formula & system & theory & remark & C 1s core-level binding energy (CLBE, from the surface's pre-adsorption vacuum level, aligned to one measured peak) [eV] \\
\hline
amorphous HfO2 surface with F at an areal density of 6.7 atoms/nm² & C atom (bonded to 3 H and N; one of 2 alike) of intact adsorbed HNMe2, at a coverage of 0.84/nm² & PBEsol ΔSCF on r2SCAN+rVV10 geometries & its lab check passed, but had no case like this; one small patch, and a learned potential made the glass; the surface is metastable, as it has a lower form; a bond of the surface opens & 291.48 \\
OH-terminated α-cristobalite SiO2(101) bearing 4.9 single Si–OH groups per square nanometer & C atom (in C2H9N2Si; bonded to 3 H and N; one of 2 alike) of the adsorbed product of the step O-SiH(NMe2)2* + NH3 → O-SiH(NH2)(NMe2)* + HNMe2 (earlier: SiH(NMe2)3 binds at O-H and loses NMe2 as HNMe2), at a coverage of 0.61/nm² & r2SCAN ΔSCF on r2SCAN+rVV10 geometries & its lab check passed, but had no case like this; the product may have lower forms & 291.13 \\